CdSnZn₂O₄ in Pm, neutral zinc vacancy defect (VZn) (site 1 of 2), 32 atoms per supercell, pure elements as reference
functional: LDA
remark: doubtful: it includes the strain energy of another functional's geometry
defect formation enthalpy ΔH_f: 3.90 eV

Y₂CuAs₂, (112̄0)-oriented slab, thickness: approx. 8 Å, indexing: ordered cell, substitution: Li for outermost Cu
functional: N12
average DOS within approximately ±0.2 eV of the Fermi level: 0.518 states/eV per atom

SnCdHg₂Se₄ in I4̄2m
functional: HSE06
volume: 31.5 Å3/atom

Pd₄Pt₂CoAl₂ in Cm
functional: EAM (force field)
remark: doubtful: it relaxed to a cell whose proportions differ from the given one's by over 8%
bulk modulus: 200 GPa

Ta2V in P4/mmm
functional: N12
volume: 16.2 Å3/atom

Ba3La4O9 in R3
functional: PBEsol
volume: 19.2 Å3/atom

Ta₃ReS₆Se₂ in Cm, phosphorus incorporated on the selenium sublattice (PSe), 1 in every 4 substituted
functional: PET-OMat-S (machine-learned potential)
remark: doubtful: it includes the strain energy of another functional's geometry
energy of substitution: 1.41 eV

Ga₈N₂As₃PSb₂ in C2
functional: HSE06
formation enthalpy: -0.30 eV per atom

Hf₅Co₄Pd in P4/mmm, neutral hafnium vacancy defect (VHf) (site 3 of 3), 40 atoms per supercell, pure elements as reference
functional: PBEsol
defect formation enthalpy ΔH_f: 2.27 eV

RbLiWO₄ in I4̄
functional: r2SCAN
lattice constant a: 5.775 Å
unit-cell edge length c: 7.827 Å

V4Mo in R-3m, (0001) surface, 13.0 Å film
functional: r2SCAN
average nearest-neighbor distance ⟨d_NN⟩: 2.492 Å
distance between the top and bottom atomic planes of the slab: 11.59 Å
separation of the closest pair of atoms: 2.348 Å

Ta₅In in C2/m, molybdenum incorporated on the tantalum sublattice (MoTa) (site 1 of 3), 1 in every 20 substituted
functional: PBEsol
energy of substitution: -0.06 eV

ScBiTe3 in R3m, sheet, 2 layers
functional: rVV10
remark: doubtful
conduction band minimum below the vacuum level: 5.73 eV

S in P3221
functional: LDA
remark: doubtful: it relaxed to a cell whose proportions differ from the given one's by over 8%
shear modulus (VRH average): 13.71 GPa
isotropic Young's modulus in the Voigt–Reuss–Hill (VRH) scheme: 34.89 GPa
Poisson's ratio (Voigt–Reuss–Hill average): 0.272
polycrystalline longitudinal sound velocity: 4.132 km s⁻¹
polycrystalline transverse sound velocity: 2.312 km s⁻¹
elastic-constant Debye temperature T_D: 278.8 K
measured: S (Fddd): Young's modulus = 19.4 GPa; S (amorphous, glassy): Poisson's ratio = 0.379 (273 K); S (orthorhombic, Fddd): shear modulus = 5.3 GPa (single crystal, 298 K, isotropic average); S (α, orthorhombic, Fddd): Debye temperature = 527 K (298 K)

Ag₂SnSiTe₄ in Fmm2
functional: SOGGA11
computed E_LUMO − E_HOMO: 0.113 eV

In4Ga2P3Sb3 in P1, neutral Ga vacancy (next to 3 P and 1 Sb), 36-atom cell, from the pure elements
functional: SOGGA
remark: doubtful: it includes the strain energy of another functional's geometry
defect formation enthalpy ΔH_f: 1.83 eV

ZrNbO4 in I41md
functional: LDA
average DOS within approximately ±0.4 eV of the Fermi level: 0.501 states/eV per atom

(110) Sc₂ZrPd₃ surface in P4/mmm, 9.1 Å thick
functional: r2SCAN
average nearest-neighbor distance ⟨d_NN⟩: 2.740 Å
distance between the top and bottom atomic planes of the slab: 7.139 Å
separation of the closest pair of atoms: 2.673 Å

Ta3Cr5N4 in P4mm, neutral Ta vacancy (site 2 of 3), 48-atom cell, from the pure elements
functional: PBEsol
remark: doubtful
defect formation enthalpy ΔH_f: 3.59 eV

(010) Pt₅NiGe₃ surface in Amm2, 11.5 Å thick
functional: HSE06
computed bandgap energy: 0.00 eV

LaCoC in P4₂/mmc, gadolinium incorporated on the lanthanum sublattice (GdLa), 1 in every 8 substituted
functional: PBEsol
lattice constant a: 3.615 Å
unit-cell edge length c: 7.556 Å
⟨d⟩ from the doped site to its 4 NNs: 2.549 Å
ΔV/V (per-atom volumes): -1.278 %

Ca₂Pt₄ZnSi₃ in P4̄m2, neutral platinum vacancy defect (VPt) (site 2 of 3), supercell size: 40 atoms
functional: WC
average DOS within approximately ±0.4 eV of the Fermi level: 0.483 states/eV per atom

K₈Au₂TeCl₅ in Cmmm, large pair separation
functional: PBEsol
remark: doubtful
pair interaction energy (negative = attractive): 0.008 eV

(010) HfZr₃NbN₅ surface in Imm2, 9.0 Å thick
functional: PBEsol
average DOS within approximately ±0.2 eV of the Fermi level: 0.313 states/eV per atom